## Cl6K2Pb (Fm-3m)
r²SCAN+rVV10 results
calculated band gap: 1.39 eV